DFT results

According to PBEsol, tetragonal RuPd (P4/mmm) has an orientation-averaged ρλ product of 3.961 10⁻¹⁶ Ω m², a product of resistivity and electron mean free path in the ab plane of 4.533 10⁻¹⁶ Ω m², a ρλ figure of merit for c-axis transport of 3.162 10⁻¹⁶ Ω m², a ΔH_mix from the Fm-3m end members Pd and Ru of 215.4 meV per atom, a Poisson's ratio (Voigt–Reuss–Hill average) of 0.295 and a longitudinal wave velocity of the polycrystalline aggregate of 6.001 km s⁻¹.